Computed values

We ran PBEsol + Landauer transport on interstitial O at the Σ27 35.4° asymmetric GB (1 -4 1)/(-11 -4 5) in fcc Rh (site ranked 3 of 146 from the most stable by a learned potential, 1.09 solute atoms per nm²) (remark: the same calculation in r2SCAN missed its lab check on pure metals' clean boundaries) and found that its specific resistance added to the clean boundary's is 0.014 fΩ m², its specific resistance is 0.470 fΩ m², its mean electron reflection probability (incident from the (1 -4 1) grain) is 52.5 %, its mean electron reflection probability (incident from the (-11 -4 5) grain) is 52.1 % and its Landauer conductance per area is 1.114 ×10¹⁵ S/m².

When MeSH adsorbed on amorphous Si2N2O with 1.7 NH2, 3.4 OH and 3.4 NH per nm² (coverage 0.85 per nm², intact) is calculated with rev-vdW-DF2//r2SCAN+rVV10 (remark: not checked against measurements; one small patch, and a learned potential made the glass; the surface is metastable, as it has a lower form), the adsorption energy (negative if bound) is -0.51 eV.